We ran r²SCAN+rVV10 on C8H8N2O2S4Zn (space group P-1) and found that its effective mass of electrons is 7.00 m_0.
We ran r²SCAN on Al3ZnSr (space group I-4m2) and found that its formation enthalpy is -0.27 eV/atom.
We ran r²SCAN on Tl2Ta2O7 (space group Fd-3m) and found that its V_zz at the Tl nucleus is -34.9 ×10²¹ V/m², its Tl quadrupolar asymmetry parameter η_Q is 0.00, its V_zz at the Ta nucleus is -5.21 ×10²¹ V/m², its Ta quadrupolar asymmetry parameter η_Q is 0.00, its Ta quadrupolar coupling constant C_Q (absolute value) is 399 MHz and its highest Ta NQR frequency is 85.6 MHz.
When PdIrYLa (space group F-43m) is calculated with r²SCAN, the spectral position of the reflectivity minimum is 510 nm and the reflectivity at the dip wavelength is 42 %.